First-principles data

cubic VFe [Pm-3m], -2% (001) biaxial strain; rSCAN (remark: doubtful); near-Fermi-level density of states (DOS, window half-width ≈ 0.2 eV) 0.930 states/eV per atom; mean Fermi velocity ⟨vF⟩ 3.627 10⁵ m/s; spin polarization around the Fermi energy 26.96 %; maximum site-projected spin moment 2.229 μ_B; total energy per atom referenced to zero strain 6.518 meV per atom; half-trace of the in-plane stress tensor (compression negative) -4.614 GPa; vs experiment: unstrained VFe (CsCl type, ordered, Pm-3m): ordered moment 1.14 μB (for Fe, approximate, derived from sublattice moments of 80% ordered sample)
trigonal Ru3Sb2 [P-3m1]; MS0; calculated Eg 0.00 eV